First-principles data

Cu2O(100) with 5.6 bridging OH/nm² (model of native copper oxide), WCl5 adsorbed, 10 Pa gas pressure, 1.43 nm² cell
functional: transition-state theory on HSE06-D3(BJ)//r²SCAN+rVV10
remark: not checked against measurements; a lower, reacted state exists; an electron probably moves on adsorption; includes a rearrangement of the surface; its electronic state is in doubt
log10(θ) at adsorption-desorption equilibrium for the intact molecule, 250 °C, reactions ignored: 0.0

OH-terminated amorphous SiO2 (4.1 OH nm⁻²), Mo(CO)6 adsorbed on a full inhibitor layer of butyl(dimethylamino)dimethylsilane (bound by SiMe2(nBu)(NMe2) + H* → SiC6H15* + C2H7N; 2.1 per nm²), less one molecule per cell,, 10 Pa gas pressure, 1.45 nm² cell
functional: transition-state theory on r²SCAN+rVV10
remark: not checked against measurements; one patch of a glass that a learned potential made; the slab has a lower form; with estimated vibrations
log10(θ) at adsorption-desorption equilibrium for the intact molecule, 250 °C, reactions ignored: -7.7

Si(100)-(2×1), with one Cl on each dimer atom, GeCl4 adsorbed, 1.18 nm² cell, gas at 10 Pa
functional: transition-state theory on rev-vdW-DF2//r²SCAN+rVV10
remark: not checked against measurements
log10(θ) at adsorption-desorption equilibrium for the intact molecule, 250 °C, reactions ignored: -10.1

clean Ru(0001) surface, RuO4 adsorbed on a full inhibitor layer of methanesulfonic acid (bound by MeSO3H → CH3SO3* + ½ H2; 5.7 per nm²), 10 Pa gas pressure, 1.57 nm² cell
functional: transition-state theory on optB88-vdW//r²SCAN+rVV10
remark: not checked against measurements; each molecule is taken to wait as the bound ion; the adsorbed precursor is ionized, so this holds only at about one per cell; with estimated vibrations
log10(θ) at adsorption-desorption equilibrium for the intact molecule, 250 °C, reactions ignored: 0.0

amorphous WO3 with 4.1 OH per nm² (a model of tungsten's native oxide), bis(2,4-dimethylpentadienyl)ruthenium adsorbed, 1.46 nm² cell, gas at 10 Pa
functional: transition-state theory on optB88-vdW//r²SCAN+rVV10
remark: not checked against measurements; one patch of a glass that a learned potential made
log10(θ) at adsorption-desorption equilibrium for the intact molecule, 250 °C, reactions ignored: -2.2

clean Mo(110) surface, Mo(CO)6 adsorbed on a full inhibitor layer of methanesulfonic acid (bound by MeSO3H → CH3SO3* + ½ H2; 5.9 per nm²), less one molecule per cell,, 10 Pa gas pressure, 1.54 nm² cell
functional: transition-state theory on r²SCAN+rVV10
remark: not checked against measurements; the reference layer relaxed to a lower form; with estimated vibrations
log10(θ) at adsorption-desorption equilibrium for the intact molecule, 250 °C, reactions ignored: -8.9

OH-terminated amorphous HfO2 (6.7 OH nm⁻²), bis(ethylcyclopentadienyl)ruthenium adsorbed on a full inhibitor layer of acetylacetone (enol) (bound by Hacac + OH* → C5H7O2* + H2O; 3.3 per nm²), less one molecule per cell,, 10 Pa gas pressure, 1.19 nm² cell
functional: transition-state theory on optB88-vdW//r²SCAN+rVV10
remark: not checked against measurements; crowded by its periodic images; one patch of a glass that a learned potential made; with estimated vibrations
log10(θ) at adsorption-desorption equilibrium for the intact molecule, 250 °C, reactions ignored: -5.2

amorphous Ta2O5 with 4.7 OH per nm², MoO2Cl2 adsorbed on a full inhibitor layer of aniline (bound by aniline + OH* → C6H6N* + H2O; 3.9 per nm²), less one molecule per cell,, 1.27 nm² cell, gas at 10 Pa
functional: transition-state theory on rev-vdW-DF2//r²SCAN+rVV10
remark: not checked against measurements; one patch of a glass that a learned potential made; the slab has a lower form; with estimated vibrations
log10(θ) at adsorption-desorption equilibrium for the intact molecule, 400 °C, reactions ignored: -10.2

amorphous Al2O3 with 7.2 OH per nm², MoCl5 adsorbed on a full inhibitor layer of 1,3-diisopropylimidazol-2-ylidene (bound by IiPr → IiPr*; 0.9 per nm²), 1.11 nm² cell, gas at 10 Pa
functional: transition-state theory on rev-vdW-DF2//r²SCAN+rVV10
remark: not checked against measurements; one patch of a glass that a learned potential made; the slab has a lower form; with estimated vibrations
log10(θ) at adsorption-desorption equilibrium for the intact molecule, 400 °C, reactions ignored: -2.0

clean (100)-oriented TiN surface, MoCl5 adsorbed on a full inhibitor layer of trichloro(propyl)silane (bound by Si(nPr)Cl3 → SiC3H7Cl2* + Cl*; 1.7 per nm²), less one molecule per cell,, 10 Pa gas pressure, 1.78 nm² cell
functional: transition-state theory on rev-vdW-DF2//r²SCAN+rVV10
remark: not checked against measurements; its electronic state is in doubt; with estimated vibrations
log10(θ) at adsorption-desorption equilibrium for the intact molecule, 400 °C, reactions ignored: 0.0

a-Si3N4 with 4.3 NH2/nm² and 4.3 NH/nm², Mo(CO)6 adsorbed on a full inhibitor layer of HCOOH (bound by HCOOH + NH2* → CHO2* + NH3; 4.3 per nm²), less one molecule per cell,, 10 Pa gas pressure, 1.16 nm² cell
functional: transition-state theory on optB88-vdW//r²SCAN+rVV10
remark: not checked against measurements; one patch of a glass that a learned potential made; the slab has a lower form; with estimated vibrations
log10(θ) at adsorption-desorption equilibrium for the intact molecule, 250 °C, reactions ignored: -5.9

clean W(110) surface, HfCl4 adsorbed on a full inhibitor layer of isopropanol (bound by iPrOH → C3H7O* + ½ H2; 4.0 per nm²), 10 Pa gas pressure, 1.48 nm² cell
functional: transition-state theory on rev-vdW-DF2//r²SCAN+rVV10
remark: not checked against measurements; it binds more strongly between the inhibitors; rates may be too high at low temperature; with estimated vibrations
log10(θ) at adsorption-desorption equilibrium for the intact molecule, 250 °C, reactions ignored: -10.3